Simulation summary

Within r2SCAN, orthorhombic Rh2SrB2 (Fddd) is found to have a V_zz(B) of 1.04 ×10²¹ V/m², a η_Q(B) of 0.96, a B quadrupolar coupling constant C_Q (absolute value) of 1.02 MHz and a highest-frequency B NQR line of 0.584 MHz.
kappa-phase Mo4Hf9Ge was studied in r2SCAN, where its V_zz(Ge) equals -5.55 ×10²¹ V/m², its η_Q(Ge) equals 0.00, its Ge quadrupolar coupling constant C_Q (absolute value) equals 26.3 MHz and its highest-frequency Ge NQR line equals 4.38 MHz.